DFT results

Ni₇Be₆P₂ (R3̄m, No. 166) by r2SCAN → energy of formation -0.4 eV per atom
ScRu2C2 (P-3m1) by r2SCAN → bulk modulus 226 GPa
β-VTeO₄ by r²SCAN+U (remark: the magnetic order is undecided) → net moment 0.2 μB per atom
NaHgF₆ (I4̄, No. 82) by r2SCAN → calculated least direct gap 0.84 eV